Computed values

Crystal	Space group	Theory	Result
Sm2Te3	Pnma	r²SCAN+rVV10	conduction-band effective mass along b 0.36 m₀; conduction-band effective mass along c 0.37 m₀; effective electron mass in the a direction 0.42 m₀
C17H14S	P-1	r²SCAN+rVV10	electron effective mass along a direction 11° from [1−1−1] 1.5 m₀; electron effective mass along a direction 21° from [110] 4.7 m₀; electron effective mass along a direction 17° from [1−11] 7.1 m₀
GaSiSe3	C2/m	r²SCAN+rVV10	conduction-band effective mass along b 0.67 m₀; electron effective mass me* at 8° from the (001) normal 0.72 m₀; electron effective mass in a direction tilted 8 degrees from the a axis 2.4 m₀
C14H18Ag2Br4N2	P2_1/c	r²SCAN+rVV10	effective electron mass in the a direction 3.7 m₀; me* (⊥ ab) 8.7 m₀; conduction-band effective mass along b 44 m₀
CaYSe2F	P4/nmm	r2SCAN	electron effective mass in the ab plane 0.24 m₀
CsOsO4	I4_1/a	r2SCAN	electron effective mass in the ab plane 3.8 m₀
BeAl2Se4	I-4	r2SCAN	electron effective mass in the ab plane 0.32 m₀; conduction-band effective mass along c 0.79 m₀
Rb2Eu2SbAs	P4mm	r²SCAN+rVV10	electron effective mass in the ab plane 1.3 m₀; conduction-band effective mass along c 1.0 m₀
GaNb2F11	Ibam	r2SCAN	effective electron mass in the a direction 2.4 m₀; conduction-band effective mass along b 3.2 m₀; conduction-band effective mass along c 41 m₀
LaAsO3	R-3m	r²SCAN+rVV10	electron effective mass in the ab plane 1.0 m₀; conduction-band effective mass along c 0.79 m₀
monazite-type CaSO4	-	r2SCAN	conduction-band effective mass along b 0.51 m₀; electron effective mass in a direction tilted 12 degrees from the a axis 0.52 m₀; electron effective mass me* at 12° from the (001) normal 0.55 m₀
C12H19NO2	Cc	r²SCAN+rVV10	electron effective mass at 5° from the c axis 2.9 m₀; conduction-band effective mass along b 8.9 m₀; electron effective mass at 5° from the normal to the bc plane 22 m₀
Cs2NdHoO4	P-3m1	r2SCAN	electron effective mass in the ab plane 0.43 m₀; conduction-band effective mass along c 0.74 m₀
Al2SbTe4	P4/nnc	r²SCAN+rVV10	electron effective mass in the ab plane 0.90 m₀; conduction-band effective mass along c 1.3 m₀
YAuTe2	R3m	r²SCAN+rVV10	electron effective mass in the ab plane 0.59 m₀; conduction-band effective mass along c 0.33 m₀
C10H10F2S2	P-1	r²SCAN+rVV10	electron effective mass in a direction tilted 19 degrees from the a axis 3.1 m₀; electron effective mass at 19° from the normal to the ac plane 6.1 m₀; electron effective mass me* at 4° from the (001) normal 20 m₀
Na6ZnS4	P6_3mc	r2SCAN	electron effective mass in the ab plane 0.29 m₀; conduction-band effective mass along c 0.36 m₀
Ta2Pd3S8	Pbam	r2SCAN	conduction-band effective mass along c 0.39 m₀; effective electron mass in the a direction 1.1 m₀; conduction-band effective mass along b 2.7 m₀
AcP5	P2_1/m	r2SCAN	electron effective mass along a direction 6° from [101] 0.29 m₀; electron effective mass along a direction 2° from [10−1] 0.64 m₀; conduction-band effective mass along b 0.90 m₀
ZnCr2SnO6	R3	r²SCAN+U	electron effective mass in the ab plane 1.6 m₀; conduction-band effective mass along c 2.3 m₀
Li2(O2)Br2	C2/m	r²SCAN+rVV10	effective electron mass in the a direction 6.3 m₀; conduction-band effective mass along b 18 m₀
orthorhombic CuTa2O6	Pmmm	r2SCAN	conduction-band effective mass along b 1.4 m₀; conduction-band effective mass along c 1.6 m₀; effective electron mass in the a direction 3.6 m₀
Ca2MnNbO6	P2_1/m	r²SCAN+U	conduction-band effective mass along b 0.69 m₀; electron effective mass along a direction 7° from [101] 6.0 m₀; electron effective mass along a direction 4° from [10−1] 43 m₀
K2ScNpSe4	P2/m	r²SCAN+rVV10	conduction-band effective mass along b 0.44 m₀; electron effective mass in a direction tilted 2 degrees from the a axis 0.66 m₀; electron effective mass me* at 2° from the (001) normal 1.2 m₀
C12H20O2	P21	r²SCAN+rVV10	electron effective mass at 3° from the normal to the bc plane 4.5 m₀; conduction-band effective mass along b 4.7 m₀; electron effective mass at 3° from the c axis 9.8 m₀
Ca2AgIrO6	P1	r2SCAN	effective mass of electrons at an angle of 16° to the crystallographic b axis 1.4 m₀; electron effective mass in a direction tilted 18 degrees from the a axis 3.7 m₀; electron effective mass me* at 8° from the (001) normal 15 m₀
BiGa2BO6	C2/c	r2SCAN	conduction-band effective mass along b 1.2 m₀; electron effective mass me* at 2° from the (001) normal 2.2 m₀; electron effective mass in a direction tilted 2 degrees from the a axis 3.5 m₀
AlNbO4	P2/c	r2SCAN	electron effective mass me* at 8° from the (001) normal 1.1 m₀; conduction-band effective mass along b 2.4 m₀; electron effective mass in a direction tilted 8 degrees from the a axis 2.8 m₀
CaCeO2Te	I4mm	r2SCAN	electron effective mass in the ab plane 14 m₀; conduction-band effective mass along c 17 m₀
KAuS3	C2/c	r²SCAN+rVV10	electron effective mass at 11° from the normal to the bc plane 0.45 m₀; electron effective mass at 11° from the c axis 2.5 m₀; conduction-band effective mass along b 2.7 m₀
RbNaAg2Cl4	I222	r²SCAN+rVV10	effective electron mass in the a direction 0.47 m₀; conduction-band effective mass along b 0.52 m₀; conduction-band effective mass along c 0.90 m₀
PbCuScSe3	Cmcm	r2SCAN	effective electron mass in the a direction 0.50 m₀; conduction-band effective mass along b 0.63 m₀; conduction-band effective mass along c 0.97 m₀